DFT results

According to ωB97X-D3(BJ), the gas-phase protolysis Ir(CH2CHCHCH2)Cp + HCl → Ir(CH2CHCHCH2)Cl + CpH has a Ir-C distance (reacting bond in the first reactant) of 2.19 Å, a Ir-C Mayer bond order (reacting bond in the first reactant) of 2.16, a Hirshfeld charge on the Ir in the first reactant of 0.15 e, a H-Cl distance (reacting bond in the second reactant) of 1.28 Å and a H-Cl Mayer bond order (reacting bond in the second reactant) of 0.99.